Compound & Space group & Case & Method & Remark & Conduction-band effective mass [m0] \\
\hline
Y2ScBN4 & Cm, no. 8 & - & revPBE & - & 0.48 \\
Al3As2Sb & Imm2, no. 44 & shear strain of +1.12% between the [100] and [001] directions & LDA & - & 0.34 \\
Pb2SnTiO6 & Fm-3m, no. 225 & - & PBE & - & 0.31 \\
B3Al2Sb5 & C2, no. 5 & - & PBE+D3(BJ) & - & 0.30 \\
Cs3AgO & P63/mmc, no. 194 & ε_biax = -3% in the (10-10) plane & mBJ & doubtful & 0.55 \\
Cd6TeS3Se2 & Cm, no. 8 & ε_biax = -1% in the (001) plane & PBE & - & 0.08 \\
Sr2ZrSnO6 & Pmm2, no. 25 & pressurized to 6 GPa & PBEsol & - & 0.33 \\
CdSc2Te4 & I-4, no. 82 & - & PBE & - & 0.53 \\
Bi3SbTe6 & - & sheet, +3% biaxial strain in its plane & PBE+D3(BJ) & - & 0.09 \\
Mg3SeTe2 & Imm2, no. 44 & - & PBEsol+D3(BJ) & - & 0.17 \\
Ca2H3PO6 & P-62m, no. 189 & +3.6% [0001] uniaxial strain, lateral dimensions fixed & LDA & - & 0.49 \\
Rb2AuCuO4 & Amm2, no. 38 & - & PBEsol+U & - & 1.53 \\